DFT results

Zr3TaC4 (Pm-3m) by GGA-PBEsol -> mean density of states in a window of roughly ±0.4 eV centred on E_F 0.221 states/eV per atom, isotropic shear modulus μ (Hill approximation) 190.7 GPa, Hill-averaged Young's modulus 460.5 GPa, highest Γ-point phonon frequency of the simulation cell 570.7 cm^-1, ν (Hill average) 0.208, longitudinal sound velocity v_l (polycrystalline) 7.778 km s⁻¹
zincblende beryllium telluride, at 4 GPa by GGA-PBEsol -> cell volume per atom 20.8 Å^3/atom
TiMoN2 (Imm2), -2.4% biaxial strain in the (001) plane, other dimensions held by GGA-PBEsol -> energy relative to the unstrained structure 34.05 meV/atom, mean biaxial stress (tension positive) -24.50 GPa
NbMo2Al (P4/mmm) by r²SCAN -> phonon-induced electrical resistivity parallel to the basal plane at room temperature 55.24 μΩ-cm, ρ_c (phonon-limited, 300 K) 20.34 μΩ-cm, total EPC strength λ 0.661, electronic mean free path at room temperature 3.520 nm
VFeBi (F-43m) by GGA-PBEsol -> electron effective mass m* 0.57 m0
TaSiC2 (R3m) by GGA-PBE -> mean density of states in a window of roughly ±0.2 eV centred on E_F 0.382 states/eV per atom, average band velocity magnitude at E_F 3.727 10⁵ m/s, Drude ħω_p (rms average over x, y and z) 3.808 eV, ab-plane unscreened plasma frequency 3.775 eV, free-carrier plasma energy in the c direction 3.873 eV, directionally averaged resistivity–mean free path product 15.21 10⁻¹⁶ Ω m²
α-NiS (P63/mmc) by r²SCAN -> ρλ perpendicular to the c-axis 14.62 10⁻¹⁶ Ω m², ρλ figure of merit for c-axis transport 7.137 10⁻¹⁶ Ω m²
TaW2N3 (P-62m) by DFT-LDA (remark: doubtful) -> mean density of states in a window of roughly ±0.2 eV centred on E_F 0.459 states/eV per atom